First-principles data

TASK gives a free-standing 2D crystal of Cd1 I1 Sb1 (space group P21/m, No. 11) (2 monolayers) a conduction band minimum below the vacuum level of 4.55 eV.
r²SCAN+SOC predicts that Ag9 Sr3 Zn2 (space group Immm, No. 71) (remark: doubtful: it includes the strain energy of another functional's geometry) has a formation enthalpy of -0.19 eV atom⁻¹.
DFT-HSE06 predicts that Au at the Ni position (AuNi) in Co1 Cu1 Ni1 Ti1 (space group Pmmm, No. 47) (site fraction 1/8) has a ΔE_sub of 0.94 eV.
DFT-PBEsol predicts that Cl at the S position (ClS) (site 2 of 4) in S6 Sn3 Te2 Zr1 (space group Cm, No. 8) (site fraction 1/12) has a near-Fermi-level density of states (DOS, window half-width ≈ 0.4 eV) of 0.234 states/eV per atom.